Simulation summary

Calculations on one NO molecule in amorphous Si4O5N2 (at one cell's bottleneck, in a ring of 7 Si, 4 N and 3 O atoms, centred 1.99 Å from the nearest atom of the undisturbed glass, closest contact N to N 2.38 Å) with transition-state theory on r2SCAN+rVV10 (remark: not checked against measurements; a learned potential made the glass; the search can miss sites where the gas takes an electron or reacts; uncertain by an order of magnitude or more; a real film may be far more permeable) yield a common logarithm of that cell's permeation coefficient in mol/(m s Pa) for a dilute gas at 25 °C of -32.1, a common logarithm of that cell's permeation coefficient in mol/(m s Pa) for a dilute gas at 200 °C of -26.0, a common logarithm of that cell's permeation coefficient in mol/(m s Pa) for a dilute gas at 400 °C of -22.9 and a common logarithm of that cell's permeation coefficient in mol/(m s Pa) for a dilute gas at 900 °C of -19.6.
Calculations on one Cl2 molecule in carbon-doped oxide (SiCOH) with two CH3 for every three Si (amorphous Si27C18O45H54 model) with transition-state theory on rev-vdW-DF2 on r2SCAN+rVV10 geometries (remark: not checked against measurements; the glass is a bond-switching model; may hold only below about 10^5 Pa; for the intact gas, which may also react with the glass; uncertain by an order of magnitude or more; a real film may be far more permeable; in some cells a lower path may be missing, or the top is approximate, as no saddle converged, or what the saddle joins is unconfirmed) yield a dilute-gas permeability at 25 °C (log10 of the value in mol/(m s Pa), median of 5 cells) of -23.5.
With transition-state theory on r2SCAN on r2SCAN+rVV10 geometries, we obtain for one Kr atom in Si42C10O64 model of amorphous silicon oxycarbide containing 9 at.% carbon and no hydrogen (remark: not checked against measurements; the glass is a bond-switching model; may hold only below about 10^4 Pa; uncertain by an order of magnitude or more; a real film may be far more permeable) a dilute-gas permeability at 25 °C (log10 of the value in mol/(m s Pa), median of 5 cells) of -42.2.
Calculations on one triplet O2 molecule in borophosphosilicate glass with a 3:2:14 molar ratio of boron to phosphorus to silicon (model composition Si28B6P4O75) with transition-state theory on rev-vdW-DF2 on r2SCAN+rVV10 geometries (remark: not checked against measurements; the glass is a bond-switching model; the search can miss sites where the gas takes an electron or reacts; uncertain by an order of magnitude or more; a real film may be far more permeable) yield a dilute-gas permeability at 25 °C (log10 of the value in mol/(m s Pa), median of 5 cells) of -26.1, a dilute-gas permeability at 200 °C (log10 of the value in mol/(m s Pa), median of 5 cells) of -22.0, a dilute-gas permeability at 400 °C (log10 of the value in mol/(m s Pa), median of 5 cells) of -19.8 and a dilute-gas permeability at 900 °C (log10 of the value in mol/(m s Pa), median of 5 cells) of -17.5.
Calculations on one Ne atom in amorphous ZrO2 with transition-state theory on PBE0-D3(BJ) on r2SCAN+rVV10 geometries (remark: not checked against measurements; a learned potential made the glass; uncertain by an order of magnitude or more; a real film may be far more permeable) yield a dilute-gas permeability at 25 °C (log10 of the value in mol/(m s Pa), median of 5 cells) of -66.5, a dilute-gas permeability at 200 °C (log10 of the value in mol/(m s Pa), median of 5 cells) of -47.0 and a dilute-gas permeability at 400 °C (log10 of the value in mol/(m s Pa), median of 5 cells) of -37.2.
With transition-state theory on r2SCAN+rVV10, we obtain for one NH3 molecule in glassy phosphosilicate network of composition Si32P4O74 with 0.125 P atoms per Si (remark: not checked against measurements; the glass is a bond-switching model; may hold only below about 10^3 Pa; uncertain by an order of magnitude or more; a real film may be far more permeable; in some cells a lower path may be missing) a dilute-gas permeability at 25 °C (log10 of the value in mol/(m s Pa), median of 5 cells) of -19.7.
Calculations on one NH3 molecule in densified SiO2 glass with transition-state theory on r2SCAN on r2SCAN+rVV10 geometries (remark: not checked against measurements; the glass is a bond-switching model; uncertain by an order of magnitude or more; a real film may be far more permeable; in some cells a lower path may be missing, or one of the path's saddles is unconfirmed, so the barrier may be too low) yield a dilute-gas permeability at 200 °C (log10 of the value in mol/(m s Pa), median of 5 cells) of -30.8, a dilute-gas permeability at 400 °C (log10 of the value in mol/(m s Pa), median of 5 cells) of -26.5 and a dilute-gas permeability at 900 °C (log10 of the value in mol/(m s Pa), median of 5 cells) of -22.0.
Calculations on one NO molecule in H-containing amorphous SiOCN (11 at.% H, simulated as Si40O40N18C10H14) (at one cell's bottleneck, in a ring of 9 Si, 2 C, 4 N and 3 O atoms, centred 1.96 Å from the nearest atom of the undisturbed glass, closest contact N to H 2.33 Å) with transition-state theory on r2SCAN+rVV10 (remark: not checked against measurements; the glass is a bond-switching model; the search can miss sites where the gas takes an electron or reacts; uncertain by an order of magnitude or more; a real film may be far more permeable) yield a common logarithm of that cell's permeation coefficient in mol/(m s Pa) for a dilute gas at 200 °C of -23.9 and a common logarithm of that cell's permeation coefficient in mol/(m s Pa) for a dilute gas at 400 °C of -21.4.
With transition-state theory on r2SCAN+rVV10, we obtain for one Ne atom in H-containing amorphous SiBCN (8 at.% H, simulated as Si28B24N54C8H10) (remark: not checked against measurements; the glass is a bond-switching model; uncertain by an order of magnitude or more; a real film may be far more permeable; in some cells the top is approximate, as no saddle converged) a dilute-gas permeability at 25 °C (log10 of the value in mol/(m s Pa), median of 5 cells) of -20.6, a dilute-gas permeability at 200 °C (log10 of the value in mol/(m s Pa), median of 5 cells) of -18.1 and a dilute-gas permeability at 400 °C (log10 of the value in mol/(m s Pa), median of 5 cells) of -16.7.
Calculations on one Xe atom in Si$_{32}$C$_{16}$O$_{48}$H$_{32}$ model of organosilicate glass (SiCOH) in which one bridge in four is CH$_2$ (passing through a ring of 8 Si, 2 C and 6 O at one periodic cell's bottleneck, centred 1.61 Å from the nearest atom of the undisturbed structure, closest contact 2.93 Å between Xe of the gas and O of the glass) with transition-state theory on r2SCAN+rVV10 (remark: not checked against measurements; the glass is a bond-switching model; uncertain by an order of magnitude or more; a real film may be far more permeable) yield a common logarithm of that cell's permeation coefficient in mol/(m s Pa) for a dilute gas at 200 °C of -29.4 and a common logarithm of that cell's permeation coefficient in mol/(m s Pa) for a dilute gas at 400 °C of -24.9.
With transition-state theory on r2SCAN+rVV10, we obtain for one NH3 molecule in amorphous carbon hydrogenated to 36 at.% H (model composition C96H54) (site: one cell's bottleneck, ring: 21 C, center to nearest atom of undisturbed glass: 1.25 Å, shortest contact: H–H 1.65 Å) (remark: not checked against measurements; the glass is a bond-switching model; for the intact gas, which may also react with the glass; uncertain by an order of magnitude or more; a real film may be far more permeable) a common logarithm of that cell's permeation coefficient in mol/(m s Pa) for a dilute gas at 200 °C of -30.1 and a common logarithm of that cell's permeation coefficient in mol/(m s Pa) for a dilute gas at 400 °C of -25.6.
With transition-state theory on rev-vdW-DF2 on r2SCAN+rVV10 geometries, we obtain for one Kr atom in amorphous hydrogenated silicon carbide (a-SiC:H) containing 42 at.% hydrogen (Si40C44H60 model) (remark: not checked against measurements; the glass is a bond-switching model; uncertain by an order of magnitude or more; a real film may be far more permeable) a dilute-gas permeability at 25 °C (log10 of the value in mol/(m s Pa), median of 5 cells) of -61.5, a dilute-gas permeability at 200 °C (log10 of the value in mol/(m s Pa), median of 5 cells) of -44.1 and a dilute-gas permeability at 400 °C (log10 of the value in mol/(m s Pa), median of 5 cells) of -35.2.
Calculations on one N2 molecule in glassy HfSiO4 (diffusion bottleneck in a single cell, its center 1.55 Å from the closest atom of the guest-free glass, closest contact d(N–O) = 2.42 Å) with transition-state theory on r2SCAN+rVV10 (remark: not checked against measurements; a learned potential made the glass; bonds of the glass change; what the saddle joins is unconfirmed; the top is approximate, as no saddle converged; uncertain by an order of magnitude or more; a real film may be far more permeable) yield a common logarithm of that cell's permeation coefficient in mol/(m s Pa) for a dilute gas at 25 °C of -46.7, a common logarithm of that cell's permeation coefficient in mol/(m s Pa) for a dilute gas at 200 °C of -34.9, a common logarithm of that cell's permeation coefficient in mol/(m s Pa) for a dilute gas at 400 °C of -28.9 and a common logarithm of that cell's permeation coefficient in mol/(m s Pa) for a dilute gas at 900 °C of -22.7.
Calculations on one HF molecule in amorphous SiO2 with one OH group to six Si (modelled as Si36O75H6) (at one cell's bottleneck, in a ring of 9 Si and 9 O atoms, centred 2.14 Å from the nearest atom of the undisturbed glass, closest contact H to O 1.54 Å) with transition-state theory on r2SCAN+rVV10 (remark: not checked against measurements; the glass is a bond-switching model; may hold only below about 10^1 Pa; uncertain by an order of magnitude or more; a real film may be far more permeable) yield a common logarithm of that cell's permeation coefficient in mol/(m s Pa) for a dilute gas at 25 °C of -20.4.
Calculations on one H2O molecule in hydrogenated amorphous silicon carbonitride (SiCN:H) with 39% H (modelled as Si36N22C28H54) with transition-state theory on PBE0-D3(BJ) on r2SCAN+rVV10 geometries (remark: not checked against measurements; the glass is a bond-switching model; may hold only below about 10^3 Pa; for the intact gas, which may also react with the glass; uncertain by an order of magnitude or more; a real film may be far more permeable) yield a dilute-gas permeability at 25 °C (log10 of the value in mol/(m s Pa), median of 5 cells) of -16.5.
With transition-state theory on rev-vdW-DF2 on r2SCAN+rVV10 geometries, we obtain for one H2O molecule in non-crystalline SiOₓ of composition x = 1.5 (Si44O66 cell) (remark: not checked against measurements; the glass is a bond-switching model; may hold only below about 10^2 Pa; uncertain by an order of magnitude or more; a real film may be far more permeable) a dilute-gas permeability at 25 °C (log10 of the value in mol/(m s Pa), median of 5 cells) of -23.4.
With transition-state theory on r2SCAN+rVV10, we obtain for one triplet O2 molecule in organosilicate glass (SiCOH) with one methyl group to each Si (modelled as Si22C22O33H66) (at one cell's bottleneck, centred 1.83 Å from the nearest atom of the undisturbed glass, closest contact O to H 2.51 Å) (remark: not checked against measurements; the glass is a bond-switching model; the search can miss sites where the gas takes an electron or reacts; the top is approximate, as no saddle converged; uncertain by an order of magnitude or more; a real film may be far more permeable) a common logarithm of that cell's permeation coefficient in mol/(m s Pa) for a dilute gas at 25 °C of -14.8, a common logarithm of that cell's permeation coefficient in mol/(m s Pa) for a dilute gas at 200 °C of -14.5 and a common logarithm of that cell's permeation coefficient in mol/(m s Pa) for a dilute gas at 400 °C of -14.3.
With transition-state theory on r2SCAN on r2SCAN+rVV10 geometries, we obtain for one HF molecule in hydrogenated silicon nitride glass (SiN:H, H atomic fraction 20%) represented by Si44N62H26 (remark: not checked against measurements; the glass is a bond-switching model; may hold only below about 10^-1 Pa; for the intact gas, which may also react with the glass; may be too low, as a cell with no path isn't counted; uncertain by an order of magnitude or more; a real film may be far more permeable; in some cells one of the path's saddles is unconfirmed, so the barrier may be too low) a dilute-gas permeability at 25 °C (log10 of the value in mol/(m s Pa), median of 3 cells) of -21.6.
Calculations on one Ar atom in amorphous SiOₓ with x = 1.75 (modelled as Si40O70) with transition-state theory on PBE0-D3(BJ) on r2SCAN+rVV10 geometries (remark: not checked against measurements; the glass is a bond-switching model; uncertain by an order of magnitude or more; a real film may be far more permeable) yield a dilute-gas permeability at 200 °C (log10 of the value in mol/(m s Pa), median of 5 cells) of -27.9, a dilute-gas permeability at 400 °C (log10 of the value in mol/(m s Pa), median of 5 cells) of -23.8 and a dilute-gas permeability at 900 °C (log10 of the value in mol/(m s Pa), median of 5 cells) of -19.6.
Calculations on one Xe atom in fluorine-doped silicate glass (SiOF) with 7 at% F (Si36F8O68 supercell) (at one cell's limiting aperture, a ring window of 7 Si and 7 O atoms, centered 2.47 Å from the closest atom of the undeformed glass, nearest contact Xe–O 2.94 Å) with transition-state theory on r2SCAN+rVV10 (remark: not checked against measurements; the glass is a bond-switching model; uncertain by an order of magnitude or more; a real film may be far more permeable) yield a common logarithm of that cell's permeation coefficient in mol/(m s Pa) for a dilute gas at 25 °C of -36.6, a common logarithm of that cell's permeation coefficient in mol/(m s Pa) for a dilute gas at 200 °C of -28.5, a common logarithm of that cell's permeation coefficient in mol/(m s Pa) for a dilute gas at 400 °C of -24.3 and a common logarithm of that cell's permeation coefficient in mol/(m s Pa) for a dilute gas at 900 °C of -20.1.
With transition-state theory on r2SCAN on r2SCAN+rVV10 geometries, we obtain for one HF molecule in hydrogenated amorphous silicon, with 10% H (modelled as H12Si108) (remark: not checked against measurements; a learned potential made the glass; for the intact gas, which may also react with the glass; uncertain by an order of magnitude or more; a real film may be far more permeable; in some cells a lower path may be missing, or another electronic state may be lower, or one of the path's saddles is unconfirmed, so the barrier may be too low) a dilute-gas permeability at 25 °C (log10 of the value in mol/(m s Pa), median of 5 cells) of -56.7, a dilute-gas permeability at 200 °C (log10 of the value in mol/(m s Pa), median of 5 cells) of -41.1 and a dilute-gas permeability at 400 °C (log10 of the value in mol/(m s Pa), median of 5 cells) of -33.2.
With transition-state theory on r2SCAN+rVV10, we obtain for one H2 molecule in amorphous Nb2O5 (remark: not checked against measurements; a learned potential made the glass; uncertain by an order of magnitude or more; a real film may be far more permeable) a dilute-gas permeability at 25 °C (log10 of the value in mol/(m s Pa), median of 5 cells) of -26.7, a dilute-gas permeability at 200 °C (log10 of the value in mol/(m s Pa), median of 5 cells) of -21.7 and a dilute-gas permeability at 400 °C (log10 of the value in mol/(m s Pa), median of 5 cells) of -19.1.
Calculations on one HCl molecule in methylated silica glass (SiCOH) with three Si atoms per methyl group (simulation cell Si30C10O55H30) with transition-state theory on rev-vdW-DF2 on r2SCAN+rVV10 geometries (remark: not checked against measurements; the glass is a bond-switching model; uncertain by an order of magnitude or more; a real film may be far more permeable; in some cells one of the path's saddles is unconfirmed, so the barrier may be too low, or the top is approximate, as no saddle converged, or what the saddle joins is unconfirmed, or a lower path may be missing) yield a dilute-gas permeability at 200 °C (log10 of the value in mol/(m s Pa), median of 5 cells) of -20.0 and a dilute-gas permeability at 400 °C (log10 of the value in mol/(m s Pa), median of 5 cells) of -18.5.
Calculations on one NH3 molecule in hydrogenated amorphous silicon carbonitride (SiCN:H) with 21% H (modelled as Si46N32C26H28) (at one cell's bottleneck, in a ring of 8 Si, 3 C and 5 N atoms, centred 1.33 Å from the nearest atom of the undisturbed glass, closest contact H to H 1.70 Å) with transition-state theory on r2SCAN+rVV10 (remark: not checked against measurements; the glass is a bond-switching model; bonds of the glass change; for the intact gas, which may also react with the glass; counted from a lower form of the glass; a lower path may be missing; uncertain by an order of magnitude or more; a real film may be far more permeable) yield a common logarithm of that cell's permeation coefficient in mol/(m s Pa) for a dilute gas at 200 °C of -44.3 and a common logarithm of that cell's permeation coefficient in mol/(m s Pa) for a dilute gas at 400 °C of -35.7.